First-principles data

Calculations on TiZnCsOF$_{5}$ (space group Imma) (temperature: 600, doping: 21) with DFT (r2SCAN) yield a complexity factor with 10²¹ electrons per cm³ at 600 K of 2.9, a ratio of the best axis's peak power factor with electrons at 600 K to the worst axis's at that doping of 511.3, a complexity factor with 10²¹ holes per cm³ at 600 K of 2.2 and a ratio of the best axis's peak power factor with holes at 600 K to the worst axis's at that doping of 32.0.